Calculated properties

compound & space group & case & method & result \\
\hline
Au1 In1 Ni1 Pd1 & Pmmm & (001) plane strained biaxially by -1% & WC & mean density of states in a window of roughly ±0.2 eV centred on EF 0.281 states/eV per atom \\
Bi1 Cu1 F1 Sr1 & P4/nmm & - & DFT-r2SCAN & mean density of states in a window of roughly ±0.2 eV centred on EF 0.188 states/eV per atom \\
TiAl3-type TaPd3 & - & uniaxial strain ε = +3.6% along [100] & DFT-HSE06 & mean density of states in a window of roughly ±0.2 eV centred on EF 0.281 states/eV per atom; average band velocity magnitude at EF 6.714 10⁵ m/s; strain energy per atom 9.862 meV atom⁻¹; uniaxial normal stress (compression negative) 5.804 GPa \\
Cu1 Pd1 Zn1 & I4mm & with the lattice vectors of PdAuZn & DFT-r2SCAN & mean density of states in a window of roughly ±0.2 eV centred on EF 0.298 states/eV per atom; average band velocity magnitude at EF 8.474 10⁵ m/s \\
Pt1 Sb2 Zr6 & P-62m & - & DFT-r2SCAN & mean density of states in a window of roughly ±0.2 eV centred on EF 0.625 states/eV per atom \\
In3 Rh2 Sc3 & P-62m & - & DFT-PBEsol & mean density of states in a window of roughly ±0.2 eV centred on EF 0.652 states/eV per atom; polycrystalline shear modulus in the Voigt-Reuss-Hill approximation 44.28 GPa; E_Hill 116.2 GPa; elastic modulus C11 168.2 GPa; elastic modulus C12 78.85 GPa; elastic modulus C13 77.65 GPa \\
C2 Nb1 V2 & R-3m & - & AM05 & mean density of states in a window of roughly ±0.2 eV centred on EF 0.516 states/eV per atom \\
C2 N2 Nb3 Ti1 & P4/mmm & - & DFT-HSE06 & mean density of states in a window of roughly ±0.2 eV centred on EF 0.349 states/eV per atom \\